Formula	System	Theory	Remark	Result
amorphous GaZnO_x (Ga/Zn = 1/2)	O atom (bonded to 1 Ga and 3 Zn; 3.24 Å from the defect) at interstitial H (charge +1; as a hydroxyl; nearest metals Ga at 2.2 Å, Ga at 2.4 Å, Zn at 2.5 Å, Zn at 2.7 Å and Zn at 2.9 Å)	DFT (r2SCAN)	such values missed their lab check; a learned potential made the glass	quadrupole coupling C_Q of ¹⁷O -3.58 MHz; field-gradient asymmetry η 0.60
amorphous indium gallium zinc oxide with an atomic ratio of In:Ga:Zn = 2:1:2	O atom (bonded to 2 In, 1 Ga and 1 Zn; 3.25 Å from the defect) at interstitial H (charge -1; as H on metal; nearest metals Zn at 1.6 Å, In at 1.9 Å, Ga at 3.4 Å, Zn at 3.5 Å and Zn at 3.5 Å)	HSE06 on r2SCAN geometries	such values missed their lab check; a learned potential made the glass; usually not the lowest form at this charge	quadrupole coupling C_Q of ¹⁷O -2.09 MHz
amorphous In-Ga-Zn oxide (In:Ga:Zn = 1:3:2)	O atom (bonded to 1 In, 2 Ga and 1 Zn; 2.81 Å from the defect) at an O vacancy holding one H (charge -1; as H on metal; the missing O was bonded to 2 Ga and 1 Zn; nearest metals Ga at 1.6 Å, Zn at 1.7 Å, Ga at 1.9 Å, Ga at 2.9 Å and Zn at 3.4 Å)	LAK on r2SCAN geometries	such values missed their lab check; a learned potential made the glass; it may ionize in a larger cell; metals trap two of the electrons, and in HSE06 such forms are almost never as stable as charge +1	quadrupole coupling C_Q of ¹⁷O 1.64 MHz
amorphous Ga-Zn oxide (Ga:Zn = 1:5)	O atom (bonded to 1 Ga and 3 Zn at 1.87 to 2.12 Å), defect-free, quenched sample 5	LAK on r2SCAN geometries	such values missed their lab check; a learned potential made the glass	quadrupole coupling C_Q of ¹⁷O -2.88 MHz
amorphous In-Ga oxide (In:Ga = 1:1)	O atom (bonded to 3 In and 1 Ga; 3.07 Å from the defect) at an O vacancy (charge 0; the missing O was bonded to 3 In and 1 Ga; nearest metals In at 1.7 Å, Ga at 1.8 Å, In at 2.2 Å, In at 2.6 Å and Ga at 3.0 Å)	LAK on r2SCAN geometries	such values missed their lab check; a learned potential made the glass	quadrupole coupling C_Q of ¹⁷O 3.41 MHz
amorphous indium gallium zinc oxide with an atomic ratio of In:Ga:Zn = 5:1:3	O atom (bonded to 2 In and 2 Zn; 3.39 Å from the defect) at an O vacancy holding two H (charge 0; as two H on metals; the missing O was bonded to 2 In, 1 Ga and 1 Zn; nearest metals Zn at 2.1 Å, Ga at 2.1 Å, In at 2.2 Å, In at 2.3 Å and In at 3.4 Å)	LAK on r2SCAN geometries	such values missed their lab check; a learned potential made the glass	quadrupole coupling C_Q of ¹⁷O -1.95 MHz
amorphous In-Ga-Zn oxide (In:Ga:Zn = 2:1:3)	O atom (bonded to 1 In, 1 Ga and 2 Zn; 2.87 Å from the defect) at an O vacancy holding two H (charge 0; as two H on metals; the missing O was bonded to 3 In and 1 Zn; nearest metals In at 2.0 Å, Zn at 2.3 Å, In at 2.5 Å, In at 2.5 Å and Zn at 2.6 Å)	DFT (r2SCAN)	such values missed their lab check; a learned potential made the glass	quadrupole coupling C_Q of ¹⁷O -1.93 MHz; field-gradient asymmetry η 0.83
amorphous InGaO_x (In/Ga = 1/5)	O atom (bonded to 4 Ga at 1.93 to 2.17 Å), pristine structure from quench run 8	LAK on r2SCAN geometries	such values missed their lab check; a learned potential made the glass	quadrupole coupling C_Q of ¹⁷O -2.75 MHz
amorphous InGaO_x (In/Ga = 2/1)	O atom (bonded to 3 In; 3.48 Å from the defect) at an O vacancy holding one H (charge -1; as H on metal; the missing O was bonded to 2 In and 1 Ga; nearest metals Ga at 1.9 Å, In at 2.2 Å, In at 2.3 Å, In at 3.0 Å and In at 3.6 Å)	HSE06 on r2SCAN geometries	such values missed their lab check; a learned potential made the glass; it may ionize in a larger cell; metals trap two of the electrons, and in HSE06 such forms are almost never as stable as charge +1; includes a lasting rearrangement of the glass	quadrupole coupling C_Q of ¹⁷O 4.26 MHz
amorphous indium gallium zinc oxide with an atomic ratio of In:Ga:Zn = 1:1:4	O atom (bonded to 1 In and 3 Zn at 1.93 to 2.46 Å), pristine structure from quench run 5	LAK on r2SCAN geometries	such values missed their lab check; a learned potential made the glass	quadrupole coupling C_Q of ¹⁷O -1.32 MHz
InGaZnO4 (amorphous)	O atom (bonded to 2 In and 2 Zn; 3.04 Å from the defect) at an O vacancy holding one H (charge -1; as H on metal; the missing O was bonded to 3 In and 1 Zn; nearest metals In at 1.7 Å, Zn at 1.7 Å, In at 2.1 Å, In at 2.5 Å and Ga at 3.6 Å)	DFT (r2SCAN)	such values missed their lab check; a learned potential made the glass; it may ionize in a larger cell; metals trap two of the electrons, and in HSE06 such forms are almost never as stable as charge +1	quadrupole coupling C_Q of ¹⁷O 3.09 MHz; field-gradient asymmetry η 0.83
amorphous InGaO_x (In/Ga = 1/2)	O atom (bonded to 3 Ga; 2.88 Å from the defect) at an O vacancy holding one H (charge +1; as H on metal; the missing O was bonded to 3 Ga; nearest metals Ga at 1.6 Å, Ga at 2.8 Å, Ga at 2.9 Å, In at 3.1 Å and Ga at 3.5 Å)	LAK on r2SCAN geometries	such values missed their lab check; a learned potential made the glass	quadrupole coupling C_Q of ¹⁷O 4.90 MHz
amorphous indium gallium zinc oxide with an atomic ratio of In:Ga:Zn = 1:3:6	O atom (bonded to 1 In, 1 Ga and 2 Zn; 3.74 Å from the defect) at interstitial H (charge -1; as a hydroxyl; nearest metals Zn at 2.6 Å, Zn at 2.7 Å, Zn at 2.9 Å, Ga at 3.0 Å and In at 3.2 Å)	HSE06 on r2SCAN geometries	such values missed their lab check; a learned potential made the glass; it may ionize in a larger cell; metals trap two of the electrons, and in HSE06 such forms are almost never as stable as charge +1	quadrupole coupling C_Q of ¹⁷O 2.55 MHz
amorphous InZnO_x (In/Zn = 1/3)	O atom (bonded to 1 In and 3 Zn; 3.24 Å from the defect) at interstitial H (charge -1; as a hydroxyl; nearest metals Zn at 2.2 Å, Zn at 2.4 Å, Zn at 2.5 Å, Zn at 2.5 Å and Zn at 2.6 Å)	DFT (r2SCAN)	such values missed their lab check; a learned potential made the glass; it may ionize in a larger cell; metals trap two of the electrons, and in HSE06 such forms are almost never as stable as charge +1	quadrupole coupling C_Q of ¹⁷O 3.23 MHz; field-gradient asymmetry η 0.78
Ga2O3 (amorphous)	O atom (bonded to 3 Ga at 1.83 to 1.91 Å) (the 4th highest in coupling of 5 such), pristine structure from quench run 5	LAK on r2SCAN geometries	such values missed their lab check; a learned potential made the glass	quadrupole coupling C_Q of ¹⁷O 5.32 MHz
amorphous indium gallium zinc oxide with an atomic ratio of In:Ga:Zn = 2:3:1	O atom (bonded to 1 In, 2 Ga and 1 Zn; 2.37 Å from the defect) at an O vacancy with one H 2.9 Å away (charge -1; as H on metal; the missing O was bonded to 2 In and 2 Ga; the metals nearest to the vacant site are Zn at 0.9 Å, In at 2.2 Å, In at 2.4 Å, Ga at 2.6 Å and Zn at 3.4 Å)	DFT (r2SCAN)	such values missed their lab check; a learned potential made the glass; metals trap two of the electrons, and in HSE06 such forms are almost never as stable as charge +1	quadrupole coupling C_Q of ¹⁷O -3.98 MHz; field-gradient asymmetry η 0.54